First-principles data

1. (100)-oriented tetragonal HfNi₈ surface (space group No. 139), 7.6 Å thick: GGA-PBEsol surface energy γ 2.75 J/m^2